First-principles data

Task: estimate the r2SCAN-D4//ωB97X-D3(BJ) result for the gas-phase silylation reaction Ta(N(CH3)2)5 + Si2H6 → Ta(N(CH3)2)4(SiH3) + SiH3N(CH3)2 (remark: not checked against measurements).
Answer: reaction enthalpy at 298 K 21.9 kJ/mol

Task: estimate the r2SCAN-D4//ωB97X-D3(BJ) result for the gas-phase addition MoO2(acac)2 + BH3 → MoH(O)(BH2O)(acac)2 (acac: acetylacetonate) (remark: not checked against measurements).
Answer: reaction enthalpy at 298 K -60.0 kJ/mol

Task: estimate the r2SCAN-D4//ωB97X-D3(BJ) result for the gas-phase oxidative addition Ir(C2H4)Cp + N2H4 → Ir(C2H4)(NH2)2Cp (remark: the same calculation in ωB97M-V missed its lab check on transition metals' reaction enthalpies).
Answer: reaction enthalpy at 298 K -183.5 kJ/mol

Task: estimate the r2SCAN-D4//ωB97X-D3(BJ) result for the exchange reaction WBr5(g) + Al(C2H5)3(g) → W(C2H5)Br4(g) + Al(C2H5)2Br(g) (remark: not checked against measurements; strong spin-orbit coupling is left out).
Answer: reaction enthalpy at 298 K -87.5 kJ/mol

Q: What does PW6B95-D3(BJ)//ωB97X-D3(BJ) give for the gas-phase formation of In(PH2)F2 and HF from InF3 and PH3 by protonolysis?
A: The reaction enthalpy at 298 K is -38.6 kJ/mol.

Q: What does PW6B95-D3(BJ)//ωB97X-D3(BJ) give for the gas-phase ligand exchange PtH2(CH3)Cp + AlH3 → PtH3Cp + AlH2(CH3) (remark: not checked against measurements)?
A: The reaction enthalpy at 298 K is -69.7 kJ/mol.

Q: What does PBE0-D3(BJ)//ωB97X-D3(BJ) give for the formation of Al(C2H4)(C2H5)2 and CHF3 from Al(C2H5)3 and CF3 via gas-phase abstraction?
A: The reaction enthalpy at 298 K is -81.1 kJ/mol.

Q: What does ωB97M-V//ωB97X-D3(BJ) give for the gas-phase silylation Cu(iPr-amd) + SiHCl3 → Cu(SiCl3) + HiPr-amd (HiPr-amd: N,N'-diisopropylacetamidine, iPr-amd: N,N'-diisopropylacetamidinate) (remark: not checked against measurements)?
A: The reaction enthalpy at 298 K is -19.1 kJ/mol, the Gibbs energy of reaction at 100 °C and 1 bar is -25.6 kJ/mol, the Gibbs energy of reaction at 200 °C and 1 bar is -27.3 kJ/mol, the Gibbs energy of reaction at 300 °C and 1 bar is -29.0 kJ/mol and the Gibbs energy of reaction at 400 °C and 1 bar is -30.6 kJ/mol.

Task: estimate the PW6B95-D3(BJ)//ωB97X-D3(BJ) result for the gas-phase protolysis Ir(acac)3 + CH3OH → Ir(CH3O)(acac)2 + Hacac (Hacac: acetylacetone (enol), acac: acetylacetonate) (remark: the same calculation in ωB97M-V missed its lab check on transition metals' reaction enthalpies).
Answer: reaction enthalpy at 298 K 165.5 kJ/mol

Q: What does ωB97M-V//ωB97X-D3(BJ) give for the reaction MoF5(g) + SiH2Cl2(g) → Mo(SiHCl2)F4(g) + HF(g) (remark: not checked against measurements)?
A: The reaction enthalpy at 298 K is 71.3 kJ/mol, the Gibbs energy of reaction at 100 °C and 1 bar is 77.7 kJ/mol, the Gibbs energy of reaction at 200 °C and 1 bar is 79.8 kJ/mol, the Gibbs energy of reaction at 300 °C and 1 bar is 81.9 kJ/mol and the Gibbs energy of reaction at 400 °C and 1 bar is 84.0 kJ/mol.

Q: What does ωB97M-V//ωB97X-D3(BJ) give for the gas-phase protolysis Ta(CH3)3Cl2 + CH3C(O)OH → Ta(CH3C(O)O)(CH3)2Cl2 + CH4 (remark: this method missed its lab check on transition metals' reaction enthalpies)?
A: The reaction enthalpy at 298 K is -157.7 kJ/mol, the Gibbs energy of reaction at 100 °C and 1 bar is -146.4 kJ/mol, the Gibbs energy of reaction at 200 °C and 1 bar is -143.2 kJ/mol, the Gibbs energy of reaction at 300 °C and 1 bar is -139.9 kJ/mol and the Gibbs energy of reaction at 400 °C and 1 bar is -136.5 kJ/mol.

Task: estimate the CCSD(T)//ωB97X-D3(BJ) result for the exchange reaction ScBr3(g) + TiCl4(g) → ScBr2Cl(g) + TiBrCl3(g) (remark: not checked against measurements).
Answer: reaction enthalpy at 298 K -0.7 kJ/mol

Task: estimate the ωB97M-V//ωB97X-D3(BJ) result for the exchange reaction WOF4(g) + SiH(CH3)3(g) → WH(O)F3(g) + SiF(CH3)3(g) (remark: not checked against measurements).
Answer: reaction enthalpy at 298 K -24.9 kJ/mol, Gibbs energy of reaction at 100 °C and 1 bar -31.1 kJ/mol, Gibbs energy of reaction at 200 °C and 1 bar -32.8 kJ/mol, Gibbs energy of reaction at 300 °C and 1 bar -34.5 kJ/mol and Gibbs energy of reaction at 400 °C and 1 bar -36.2 kJ/mol

Task: estimate the ωB97M-V//ωB97X-D3(BJ) result for the exchange reaction Ti(CH3)2Cl2(g) + Al(CH3)3(g) → Ti(CH3)3Cl(g) + Al(CH3)2Cl(g) (remark: not checked against measurements).
Answer: reaction enthalpy at 298 K 16.5 kJ/mol, Gibbs energy of reaction at 100 °C and 1 bar 10.1 kJ/mol, Gibbs energy of reaction at 200 °C and 1 bar 8.6 kJ/mol, Gibbs energy of reaction at 300 °C and 1 bar 7.1 kJ/mol and Gibbs energy of reaction at 400 °C and 1 bar 5.6 kJ/mol

Q: What does r2SCAN-D4//ωB97X-D3(BJ) give for the gas-phase formation of Rh(CH3S)Cl2 and HCl from RhCl3 and CH3SH by protonolysis (remark: the same calculation in ωB97M-V missed its lab check on transition metals' reaction enthalpies; a ground state's spin is unsure)?
A: The reaction enthalpy at 298 K is -99.7 kJ/mol.

Q: What does CCSD(T)//ωB97X-D3(BJ) give for the gas-phase formation of SiCl2(OH)2 and H2 from SiHCl2OH and H2O by protonolysis?
A: The reaction enthalpy at 298 K is -99.1 kJ/mol.